With hybrid DFT (HSE06), we obtain for aluminum-site osmium (Os_Al) in α-aluminium oxide (R3̄c, No. 167) (charge 0, spin 1/2, about C3 symmetry, nucleus: Al with 6 O at 1.84 to 2.03 Å, 2.69 Å from the atom with the most spin) (remark: the isotropic part lacks core polarization) an isotropic hyperfine parameter a for ²⁷Al of -1.95 MHz and a ²⁷Al anisotropic hyperfine constant b (A∥ = a + 2b) of 0.76 MHz.
Calculations on Ga on Al's site next to interstitial N in wurtzite AlN (P63mc) (charge +2, spin 1/2, about C1 symmetry, nucleus: Al with 4 N at 1.83 to 1.95 Å, 2.79 Å from the atom with the most spin) with r2SCAN on HSE06 geometries (remark: the isotropic part lacks core polarization) yield an isotropic hyperfine parameter a for ²⁷Al of 51.7 MHz and a ²⁷Al anisotropic hyperfine constant b (A∥ = a + 2b) of 8.57 MHz.
With DD-PBE0 on HSE06 geometries, we obtain for the aluminum-boron pair (Al_Mg–B_Mg) in B1 magnesia (charge +1, spin 1/2, about Cs symmetry, nucleus: Al with 6 O at 1.91 to 2.07 Å, part of the defect, 3.5 Å from the atom with the most spin) (remark: the isotropic part lacks core polarization) an isotropic hyperfine parameter a for ²⁷Al of -1.81 MHz and a ²⁷Al anisotropic hyperfine constant b (A∥ = a + 2b) of 0.53 MHz.
Calculations on the aluminum-aluminum pair (Al_Si–Al_Si) in 3C-carborundum (3C polytype, charge -1, spin 1/2, about C2v symmetry, nucleus: Al with 4 C at 1.96 to 2.01 Å, part of the defect, 2.01 Å from the atom with the most spin, mean of 2 alike) with PBEsol on HSE06 geometries (remark: the isotropic part lacks core polarization) yield an isotropic hyperfine parameter a for ²⁷Al of -10.0 MHz and a ²⁷Al anisotropic hyperfine constant b (A∥ = a + 2b) of 6.49 MHz.
Calculations on the aluminum-hydrogen pair (Al_Ti–Hᵢ) in rutile titania (P4₂/mnm, No. 136) (charge -1, spin 1/2, about C1 symmetry, nucleus: Al with 6 O at 1.87 to 1.97 Å, part of the defect, 3.49 Å from the atom with the most spin) with DD-PBE0 on HSE06 geometries (remark: the isotropic part lacks core polarization) yield an isotropic hyperfine parameter a for ²⁷Al of 0.11 MHz and a ²⁷Al anisotropic hyperfine constant b (A∥ = a + 2b) of 0.29 MHz.
With hybrid DFT (HSE06), we obtain for the aluminum-nitrogen pair (Al_La–N_O) in A-type lanthanum(III) oxide (charge 0, spin 1/2, on the O site with 6 La at a mean 2.73 Å, about Cs symmetry, nucleus: Al with 4 O at 1.79 to 1.81 Å, part of the defect, 3.57 Å from the atom with the most spin) (remark: this charge is never the stable one; the isotropic part lacks core polarization) an isotropic hyperfine parameter a for ²⁷Al of -1.79 MHz and a ²⁷Al anisotropic hyperfine constant b (A∥ = a + 2b) of 0.40 MHz.
With hybrid DFT (HSE06), we obtain for the aluminum-tantalum pair (Al_Zr–Ta_Hf) in ordered Hf₀.₅Zr₀.₅O₂ (Pc, No. 7) (polar orthorhombic phase, Hf and Zr in alternate (001) planes, charge +1, spin 1/2, about C1 symmetry, nucleus: Al with 6 O at 1.92 to 1.98 Å, part of the defect, 1.96 Å from the atom with the most spin) (remark: a lower, rearranged state exists; the isotropic part lacks core polarization) an isotropic hyperfine parameter a for ²⁷Al of -25.1 MHz and a ²⁷Al anisotropic hyperfine constant b (A∥ = a + 2b) of 0.97 MHz.
With r2SCAN on HSE06 geometries, we obtain for the aluminum-tantalum pair (Al_Zr–Ta_Zr) in m-zirconium oxide (charge -1, spin 1/2, about C1 symmetry, nucleus: Al with 6 O at 1.86 to 2.12 Å, part of the defect, 3.77 Å from the atom with the most spin) (remark: the isotropic part lacks core polarization) an isotropic hyperfine parameter a for ²⁷Al of 2.20 MHz and a ²⁷Al anisotropic hyperfine constant b (A∥ = a + 2b) of 0.38 MHz.